DFT results

Q: What does r²SCAN give for CoRh3 (Pm-3m)?
A: The N(E_F) is 0.98 per eV per atom.

Q: What does r²SCAN+U give for MnGa2AsO8 (Cmmm)?
A: The magnitude of the Ga quadrupole coupling constant is 24.0 MHz, the highest-frequency Ga NQR line is 12.1 MHz, the principal component of the electric field gradient at the arsenic site is 2.14 ×10²¹ V/m², the quadrupole asymmetry parameter for arsenic is 0.12, the magnitude of the As quadrupole coupling constant is 16.1 MHz and the highest-frequency As NQR line is 8.08 MHz.

Task: estimate the r²SCAN+U result for LiCeSn2Br8 (P2/m).
Answer: volume per atom 34.2 Å³ per atom

Task: estimate the r²SCAN result for the Zr-Rh-Pt compound ZrRh2Pt8 (C2/m, #12).
Answer: Rh spin moment magnitude (with SOC) 0.48 Bohr magnetons, Pt spin moment magnitude (with SOC) 0.11 Bohr magnetons and net spin magnetisation including spin-orbit coupling 1.75 μB per formula unit

Task: estimate the r²SCAN+U result for Fe2Ca3Si4O14 (C2/c, #15).
Answer: 44 component of the elastic stiffness tensor in Voigt notation 28.3 GPa, 55 component of the elastic stiffness tensor in Voigt notation 63.8 GPa, 66 component of the elastic stiffness tensor in Voigt notation 51.9 GPa, 15 component of the elastic stiffness tensor in Voigt notation 4.1 GPa, 25 component of the elastic stiffness tensor in Voigt notation 11.1 GPa and 35 component of the elastic stiffness tensor in Voigt notation 6.2 GPa

Task: estimate the r²SCAN result for the Mn-Fe-Co compound MnFeCo6 (Amm2, #38).
Answer: Mn 3d partial density of states at the Fermi level per eV per Mn atom 0.31, Fe 3d partial density of states at the Fermi level per eV per Fe atom 0.45 and Co 3d partial density of states at the Fermi level per eV per Co atom 0.68

Task: estimate the r²SCAN result for Ba2MgIn2 (C2/m).
Answer: real permittivity ε′ at 633 nm 1.4 and imaginary relative permittivity (2nk) at 633 nm 16

Q: What does r²SCAN+rVV10 give for Li2SnSe3 (Cc)?
A: The effective mass of holes at 12° to the ab-plane normal is 0.42 m_e, the m* of holes at 12° from the a-axis is 2.4 m_e and the hole eff. mass (b direction) is 3.8 m_e.

Q: What does HSE06 give for magnesium indium titanium chloride (MgInTiCl6) (Cc, #9)?
A: The theoretical min. direct gap is 2.57 eV.

Task: estimate the r²SCAN result for Hf3Ni (Cmcm).
Answer: bare plasma frequency ω_pl 2.57 eV, root mean square (RMS) electron velocity on the Fermi surface 2.09 ×10⁵ m/s, ρ_0λ product 16.7 ×10⁻¹⁶ Ω m², minimum plasma energy ħω_p 2.19 eV, ω_p,max 3.18 eV and ρλ along the most favorable axis 11.6 ×10⁻¹⁶ Ω m²

Task: estimate the r²SCAN result for calcium tin oxide (Ca2SnO4) (Imma, #74).
Answer: 11 component of the elastic stiffness tensor in Voigt notation 203 GPa, 12 component of the elastic stiffness tensor in Voigt notation 59.6 GPa, 13 component of the elastic stiffness tensor in Voigt notation 88.6 GPa, 22 component of the elastic stiffness tensor in Voigt notation 159 GPa, 23 component of the elastic stiffness tensor in Voigt notation 106 GPa and 33 component of the elastic stiffness tensor in Voigt notation 167 GPa

Task: estimate the r²SCAN result for N2H7Zn4P3O12 (P-1, #2).
Answer: slope of E_g versus pressure 65.7 meV/GPa, theoretical change in band gap per unit volumetric strain -2.29 eV, theoretical change in the smallest direct energy gap per unit volumetric strain -2.74 eV and modulus of hydrostatic compression 34.9 GPa

Task: estimate the HSE06 result for lead platinum oxide (PbPtO4) (C2/m, #12).
Answer: theoretical band-gap energy 2.27 eV

Task: estimate the r²SCAN result for the Ta-Pt compound TaPt8 (I4/mmm, #139).
Answer: K_0 274 GPa

Task: estimate the r²SCAN result for yttrium iron nickel silicide (YFeNiSi2) (I-4m2, #119).
Answer: 11 component of the elastic stiffness tensor in Voigt notation 230 GPa, 12 component of the elastic stiffness tensor in Voigt notation 68.5 GPa, 13 component of the elastic stiffness tensor in Voigt notation 85.6 GPa, 33 component of the elastic stiffness tensor in Voigt notation 217 GPa, 44 component of the elastic stiffness tensor in Voigt notation 96.5 GPa and 66 component of the elastic stiffness tensor in Voigt notation 73.6 GPa

Q: What does r²SCAN+rVV10 give for barium rhodium tin silicide (Ba2Rh2SnSi) (P4mm, #99)?
A: The R at λ = 450 nm is 38 %, the R at λ = 550 nm is 36 %, the R at λ = 633 nm is 45 % and the R at λ = 650 nm is 45 %.